Simulation summary

r2SCAN+rVV10 run on Pd2GeO6 (C2/m), at 300 K finished: 50% quantile of the κL-weighted phonon frequency distribution = 101 1/cm, 90% quantile of the κL-weighted phonon frequency distribution = 227 1/cm
r2SCAN+rVV10 run on Ag2CdSiTe2Se2 (Fmm2) finished: Si–Se nearest-neighbor distance = 2.30 Å, Si–Te nearest-neighbor distance = 2.51 Å, Ag–Se nearest-neighbor distance = 2.62 Å, Cd–Se nearest-neighbor distance = 2.74 Å
r²SCAN run on CoNb₃S₆ (P6₃22, hexagonal) finished: (s11 + s12) at T = 0 K = 3.99 1/TPa, elastic compliance constant s13 at T = 0 K = -1.03 1/TPa, elastic compliance constant s33 at T = 0 K = 8.57 1/TPa
r2SCAN+rVV10 run on Cr3Te4 (C2/m) finished: 1D u_rms(Cr) at 298 K = 0.094 Å, 1D u_rms(Te) at 298 K = 0.092 Å
r²SCAN run on stannite-type Ag₂ZnSnS₄ finished: percent change in lattice parameter a per 1% change in volume = 0.39, percent change in lattice parameter c per 1% change in volume = 0.23
HSE06 + SOC run on CaRh2B2 (Fddd), holes finished: Seebeck coefficient (1e+18 cm⁻³ doping, 600 K) = 7 μV/K, Seebeck coefficient (1e+19 cm⁻³ doping, 600 K) = 8 μV/K, Seebeck coefficient (1e+20 cm⁻³ doping, 600 K) = 9 μV/K, Seebeck coefficient (1e+21 cm⁻³ doping, 600 K) = 22 μV/K
r²SCAN run on Ca₅Ir₃O₁₂ (P-62m, hexagonal), 600 K finished: median speed of the phonons responsible for heat conduction along the hardest heat-flow direction = 2.4 km/s, median τph (heat carriers, lowest-κ direction) = 10 ps
r2SCAN+U run on perovskite SmMnO₃ finished: Mn–O nearest-neighbor distance = 1.92 Å, Sm–O nearest-neighbor distance = 2.32 Å
r²SCAN run on K₂Cu(CO₃)₂ (Fdd2, orthorhombic) finished: specific isochoric heat capacity cv at T = 298 K = 0.702 J g⁻¹ K⁻¹
r2SCAN + SOC run on Ba2ZnBi2 (Ibam) (remark: The undoped crystal's own electrons and holes change the coefficient by 10 μV/K or more up to 10²⁰ per cm³ at 300 K, up to 10²⁰ at 600 K and up to 10²⁰ at 900 K, and the second set's often at heavier doping and lower temperature too. Those values hang on the overlap, and on giving electrons and holes the same relaxation time. r2SCAN can close a real gap. HSE06 gives these bands no gap) finished: intrinsic σ/τ along the a axis at 300 K = 5.6 ×10¹⁸ per Ω m s, intrinsic σ/τ along the a axis at 600 K = 8.2 ×10¹⁸ per Ω m s, intrinsic σ/τ along the a axis at 900 K = 12 ×10¹⁸ per Ω m s, undoped conductivity σ along lattice vector b divided by scattering time τ at 300 K = 8.2 ×10¹⁸ per Ω m s, undoped conductivity σ along lattice vector b divided by scattering time τ at 600 K = 11 ×10¹⁸ per Ω m s, undoped conductivity σ along lattice vector b divided by scattering time τ at 900 K = 14 ×10¹⁸ per Ω m s
r²SCAN run on Be₂Si₂As₃P (C2, monoclinic), 600 K finished: 50% quantile of the κL-weighted phonon frequency distribution = 79 1/cm, 90% quantile of the κL-weighted phonon frequency distribution = 139 1/cm
r²SCAN run on La₂Te₄O₁₁ (C2/c, monoclinic), 300 K finished: median mean free path of heat-carrying phonons = 20 nm, v_median of heat-carrying phonons = 2.1 km/s, τ_median of heat-conducting phonons = 8.0 ps
r²SCAN run on SrGaTaO₅ (C2/c, monoclinic), 600 K finished: κL along a = 2.5 W m⁻¹ K⁻¹, lattice thermal conductivity along the b axis = 1.8 W m⁻¹ K⁻¹, κph ∥ c = 2.4 W m⁻¹ K⁻¹
r²SCAN run on AgHg₂GaS₄ (I-42m, tetragonal) finished: static dielectric constant κ = 17.6
r²SCAN run on Ba₂HfO₂S₂ (I4/mmm, tetragonal) finished: rms displacement of S along c at 298 K = 0.079 Å, rms thermal displacement of S atoms normal to the c axis at 298 K = 0.087 Å
r²SCAN run on YGeF₇ (P2₁/c, monoclinic), 300 K finished: 50% quantile of the κL-weighted phonon frequency distribution = 53 1/cm, 90% quantile of the κL-weighted phonon frequency distribution = 138 1/cm